Computed values

Within GGA-PBEsol, a single Co adatom on Ru(0001) with a quarter monolayer of N (remark: the added element's arrangement is assumed) is found to have an adatom–Ru bond length (shortest) at the lowest-barrier diffusion transition state of 2.33 Å, a perpendicular height at the transition state for the most favourable hop, referenced to the clean surface's highest atom of 0.74 Å, a QTAIM (Bader) charge at the saddle point of the lowest-barrier hop of 0.33 e and an adatom local spin magnetic moment, magnitude, by Hirshfeld analysis at the saddle of the minimum-barrier hop of 1.79 μ_B.